{"compound": "free-standing (100) slab of cubic (Fm-3m) ZrO2 with 8 cation layers", "system": "adsorbates: none, symmetry: constrained", "method": "r²SCAN+rVV10", "remark": "not checked against measurements; keeps its phase only while its symmetry is held", "surface energy γ (mean of both faces) [J/m²]": 2.7, "ΔE_tot w.r.t. the bulk P21/c phase [meV per cation]": 679.1, "ΔE above the lowest-energy configuration found for the same film [meV per cation]": 286, "absolute vacuum-level difference between the two surfaces [eV]": 0.00}
{"compound": "a free-standing (111) film of 3 cation layers cut from polar orthorhombic (Pca21) Hf0.5Zr0.5O2", "system": "polar axis c, Hf and Zr in alternate planes, 1×2 cell, with 1 × (O²⁻ added on the positive face and O²⁻ taken off on the negative face) per 91 Å² cell", "method": "PBEsol on r²SCAN+rVV10 geometries", "remark": "not checked against measurements", "surface energy γ (mean of both faces) [J/m²]": 1.3, "ΔE_tot w.r.t. the bulk P21/c phase [meV per cation]": 649.2, "energy of the parent bulk crystal relative to the bulk monoclinic (P21/c) phase [meV per cation]": 55.2, "energy of the modified slab minus that of the bare slab, per pair of charges added to the faces [eV]": -0.290, "vacuum level of the positively polarized surface relative to the negatively polarized surface [eV]": 0.14}
{"compound": "unsupported (100) nanosheet comprising 8 cationic layers of t-HfO2 (P42/nmc)", "system": "4 adsorbed H2O per face per 37 Å² surface unit cell, indices based on a 3.6 × 3.6 × 5.2 Å unit cell", "method": "r²SCAN on r²SCAN+rVV10 geometries", "remark": "the same calculation in r2SCAN+rVV10 missed its lab check; it may have no barrier to the lower form; only metastable", "surface energy γ (mean of both faces, relative to the crystal and free H2O at 0 K) [J/m²]": -0.5}